Computed values

r²SCAN+rVV10 predicts that the band of the rock of CH2 bonded to C and N (mixed with the rock of CH3 bonded to C; the lower in wavenumber of 2 such; 3 modes per cell) at the reacting site before the step O-H* + O-Hf(NEtMe)3* → (O)2Hf(NEtMe)2* + HNEtMe (earlier: Hf(NEtMe)4 binds at O-H and loses NEtMe as HNEtMe) on amorphous SiO2 with 4.1 OH per nm² (1.5 nm² cell) (remark: such values missed their lab check in r2SCAN+rVV10; one small patch, and a learned potential made the glass) has an intensity-weighted harmonic frequency ΣI_iω_i/ΣI_i of 794 cm-1 and a harmonic frequency with H replaced by D of 587 cm-1.

rev-vdW-DF2 gives the band of the Si-H stretch of SiH bonded to B and two Si (one mode per cell) at the reacting site after the step BH3(g) → BH2* + H* (at the two atoms of one dimer (bare Si and bare Ge)) on (001) face of silicon (2×1 structure, rest of the surface covered with H) (cell area 2.4 nm²) (remark: the product may have lower forms) a harmonic frequency of 2033 cm-1.